First-principles data

Within rev-vdW-DF2, the reaction CuCl* → Cu* + Cl* on Cu(111) (remark: it probably has a faster way to split) is found to have a TS Cu···Cl distance (bond cleavage) of 3.08 Å, a rigid-slab imaginary frequency at the first-order saddle point, given as a positive number of 47 1/cm, a net Bader charge on the adsorbate in the activated complex of -0.44 e and a ZPE difference between transition state and initial state of -0.01 eV.

Within rev-vdW-DF2, the surface reaction AlCl₂(ads) + CuCl(ads) → AlCl₃(ads) + Cu(ads) on Al-terminated θ-CuAl₂(001) is found to have a TS Cu···Cl distance (bond cleavage) of 2.57 Å, an aluminum-chlorine distance in the activated complex (bond being formed) of 2.50 Å, a rigid-slab imaginary frequency at the first-order saddle point, given as a positive number of 31 1/cm, a net Bader charge on the adsorbate in the activated complex of -1.88 e and a ZPE difference between transition state and initial state of -0.01 eV.